Compound & Space group & Case & Theory & Net moment [μB/atom] \\
\hline
CoPt2Ni5 & I4/mmm & +1.5% uniaxial strain along [001], other dimensions held & LDA & 0.67 \\